DFT results

crystal & case & theory & remark & result \\
\hline
the gas-phase dissociation Ni(CO)3(NMe3)⁺ → Ni(CO)3 + NMe3⁺ & - & ωB97M-V//ωB97X-D3(BJ) & not checked against measurements; the double hybrid and the other functionals disagree & reaction energy for dissociation at 0 K 1.86 eV \\
a-HfO2 with an OH site density of 6.7 sites/nm² & tetrakis(dimethylamido)hafnium adsorbed on a full inhibitor layer of trimethoxy(propyl)silane (bound by Si(nPr)(OMe)3 + H* → SiC5H13O2* + CH4O; 2.5 per nm²), less one molecule per cell,, 1.19 nm² cell, gas at 10 Pa & transition-state theory on rev-vdW-DF2//r²SCAN+rVV10 & not checked against measurements; one patch of a glass that a learned potential made; with estimated vibrations & log10 θ_eq of the intact molecule at 250 °C, neglecting reactions -8.5 \\